Computed values

transition-state theory on HSE06-D3(BJ)//r2SCAN+rVV10 run on α-cristobalite SiO2(101) with 4.9 NH2 per nm², reaction N-H* + HfCl4 → N-HfCl3* + HCl, 1.63 nm² cell, gas at 10 Pa (remark: r2SCAN+rVV10 missed its lab check on sticking probabilities; the slab has a lower form; the surface is metastable, as it has a lower form) finished: Arrhenius activation energy of the reaction from the adsorbed state (250 °C) = 1.06 eV, log10 of the rate constant of the reaction from the adsorbed state in s⁻¹ (250 °C) = 1.3, log10 of the reverse rate constant in s⁻¹ (250 °C) = 11.5, log10 of the reaction probability per collision (250 °C) = -0.3
transition-state theory on r2SCAN+rVV10 run on Cu2O(100) model of the Cu native oxide, with 5.6 bridging OH sites per nm², reaction O-H* + Mo(NMe2)4 → O-Mo(NMe2)3* + HNMe2 (Mo(NMe2)4 = tetrakis(dimethylamido)molybdenum), 1.43 nm² surface unit cell, gas-phase pressure of 10 Pa (remark: this method missed its lab check on sticking probabilities) finished: Arrhenius activation energy of the reaction from the adsorbed state (250 °C) = 0.34 eV, log10 of the prefactor of the reaction from the adsorbed state in s⁻¹ (250 °C) = 10.7, log10 of the rate constant of the reaction from the adsorbed state in s⁻¹ (250 °C) = 7.5, log10 of the reverse rate constant in s⁻¹ (250 °C) = 3.7, log10 of the reaction probability per collision (250 °C) = -0.8
transition-state theory on optB88-vdW//r2SCAN+rVV10 run on bare Co(0001), reaction Ru(EtCp)2 → Ru(EtCp)* + EtCp* (Ru(EtCp)2 = bis(ethylcyclopentadienyl)ruthenium) at a full inhibitor layer of (dimethylamino)trimethylsilane (bound by SiMe3(NMe2) → SiC5H14N* + ½ H2; 2.0 per nm²), less one molecule per cell,, 1.47 nm² cell, gas at 10 Pa (remark: not checked against measurements; from a constrained structure, not a true saddle; with estimated vibrations) finished: Arrhenius activation energy of the reaction from the adsorbed state (250 °C) = 1.11 eV, log10 of the rate constant of the reaction from the adsorbed state in s⁻¹ (250 °C) = 2.4, log10 of the reverse rate constant in s⁻¹ (250 °C) = -2.4, log10 of the forward rate per site in s⁻¹, ignoring the reverse reaction (250 °C) = 1.6
transition-state theory on r2SCAN+rVV10 run on amorphous Si3N4 with 4.3 NH2 and 4.3 NH per nm², reaction [C4H10O3Si]H* + HfCl4 → [C4H10O3Si]HfCl3* + HCl at a full inhibitor layer of butyltrihydroxysilane (bound by Si(nBu)(OH)3 + NH2* → SiC4H11O3* + NH3; 3.4 per nm²), 1.16 nm² cell, gas at 10 Pa (remark: not checked against measurements; from a constrained structure, not a true saddle; its edge-sharing tetrahedra may be unusually reactive; one patch of a glass that a learned potential made; the slab has a lower form; the top may be a constrained point on the way into the layer; with estimated vibrations) finished: Arrhenius activation energy of the reaction from the adsorbed state (250 °C) = 0.71 eV, log10 of the prefactor of the reaction from the adsorbed state in s⁻¹ (250 °C) = 14.4, log10 of the rate constant of the reaction from the adsorbed state in s⁻¹ (250 °C) = 7.5, log10 of the reaction probability per collision (250 °C) = -1.1